* In4PbGe3Te4 in Pm, +2.25% biaxial strain in the (001) plane: PET-OMat-S+D3(BJ) (machine-learned potential) strain energy 7.150 meV atom⁻¹, mean in-plane stress (negative in compression) 1.491 GPa
* Sr2Rh2GeSi in P4mm, -3% biaxial strain in the (001) plane, other dimensions held: LDA (remark: doubtful: it relaxed to a cell whose proportions differ from the given one's by over 8%) strain energy 25.24 meV atom⁻¹, mean in-plane stress (negative in compression) -6.476 GPa
* ordered Hf0.5Ti0.5Au4Zn3 in Cmmm, +2.4% strain applied along the [100] axis: MACE-MPA-0 (machine-learned potential) strain energy 0.739 meV atom⁻¹, applied uniaxial stress (σ > 0 for tension) 0.593 GPa
* Ti2N2S in Cmc21, +2% uniaxial strain along [001]: SevenNet-l3i5 (machine-learned potential) strain energy 1.234 meV atom⁻¹, applied uniaxial stress (σ > 0 for tension) 1.109 GPa
* NaCaIrH6 in P4/nmm, +1.6% biaxial strain in the (001) plane, other dimensions held: GGA-PBEsol strain energy 1.570 meV atom⁻¹, mean in-plane stress (negative in compression) 1.551 GPa
* monoclinic Y2O3 in C2/m, +1.5% equibiaxial strain in (010): PET-MAD-S 1.6+D3(BJ) (machine-learned potential) strain energy 4.662 meV atom⁻¹, mean in-plane stress (negative in compression) 3.687 GPa
* ZrMoSi in Pnma, +1% equibiaxial strain in (100): PET-OMat-S (machine-learned potential) strain energy 3.339 meV atom⁻¹, mean in-plane stress (negative in compression) 3.043 GPa
* vacancy-ordered double perovskite Rb2SeBr6, -2.4% strain applied along the [111] axis: r²SCAN strain energy 1.584 meV atom⁻¹, applied uniaxial stress (σ > 0 for tension) -0.620 GPa
* Ga2AlPAs2 in Imm2, -1% equibiaxial strain in (010): LDA strain energy 2.287 meV atom⁻¹, mean in-plane stress (negative in compression) -1.704 GPa
* ZnSc4As4S in R3m, -0.5% strain applied along the [11-20] axis: GGA-PBEsol strain energy 0.069 meV atom⁻¹, applied uniaxial stress (σ > 0 for tension) -0.144 GPa
* Bi8O8Te3S in P4/mmm, +3% shear strain between [110] and [001]: r²SCAN strain energy 0.559 meV atom⁻¹, σ_shear 0.390 GPa
* C6Cl2N2S4 in P21/c, -1.2% equibiaxial strain in (001): PET-OMat-S+D3(BJ) (machine-learned potential) strain energy 0.292 meV atom⁻¹, mean in-plane stress (negative in compression) -0.271 GPa
* HgCl2 in Pnma, +4.5% equibiaxial strain in (100): rev-vdW-DF2 strain energy 6.799 meV atom⁻¹
* TaCo2 in Fd-3m, +1.5% equibiaxial strain in (001): PET-OMat-S (machine-learned potential) strain energy 6.148 meV atom⁻¹, mean in-plane stress (negative in compression) 5.067 GPa
* ordered Ga0.8Al0.2As in I-4, +1.5% biaxial strain parallel to (001), zero out-of-plane strain: MACE-MPA-0 (machine-learned potential) strain energy 4.639 meV atom⁻¹, mean in-plane stress (negative in compression) 2.006 GPa
* Pt7Pb in Fm-3m, -1% equibiaxial strain in (110): EAM (force field) strain energy 0.485 meV atom⁻¹, mean in-plane stress (negative in compression) -0.396 GPa
* SiO2 in P6222, -1.2% uniaxial strain along [0001]: Vashishta (force field) strain energy 0.358 meV atom⁻¹, applied uniaxial stress (σ > 0 for tension) -0.715 GPa
* PbGe2Si5 in Pmm2, +2.4% strain applied along the [001] axis: PET-OMAD-S (machine-learned potential) strain energy 2.888 meV atom⁻¹, applied uniaxial stress (σ > 0 for tension) 1.773 GPa
* antiperovskite Sr3SnO in Pm-3m, -1% biaxial strain in the (001) plane: GGA-PBEsol strain energy 1.743 meV atom⁻¹, mean in-plane stress (negative in compression) -1.097 GPa
* ordered Mo0.5W0.5O3 in P4mm, -0.8% strain applied along the [110] axis: GGA-PBEsol strain energy 1.188 meV atom⁻¹, applied uniaxial stress (σ > 0 for tension) -3.664 GPa
* ordered Ga0.75Al0.25P0.25As0.75 in P3m1, +1% equibiaxial strain in (10-10): GFN1-xTB (tight binding) strain energy 1.603 meV atom⁻¹, mean in-plane stress (negative in compression) 1.124 GPa
* HRhS2 in Pmn21, +1.6% equibiaxial strain in (010): LDA strain energy 4.314 meV atom⁻¹, mean in-plane stress (negative in compression) 3.045 GPa
* InYAl2N4 in P3m1, -1.5% biaxial strain in the (0001) plane: PET-OMat-S (machine-learned potential) strain energy 4.748 meV atom⁻¹, mean in-plane stress (negative in compression) -3.792 GPa
* MgTaAu6 in P4/mmm, +2.4% biaxial strain parallel to (100), zero out-of-plane strain: PET-MAD-S 1.6 (machine-learned potential) strain energy 14.52 meV atom⁻¹, mean in-plane stress (negative in compression) 5.216 GPa